r2SCAN with HSE06's shift run on amorphous Si54Mg46 oxide (remark: a learned potential made the glass) finished: calculated Tauc gap = 5.900 eV, n(633 nm) = 1.573
r2SCAN+rVV10 run on glassy Ge7Sb27Te66 (at.%) (remark: a learned potential made the glass) finished: harmonic phonon specific heat at 500 K = 0.203 J g⁻¹ K⁻¹, harmonic phonon specific heat at 600 K = 0.203 J g⁻¹ K⁻¹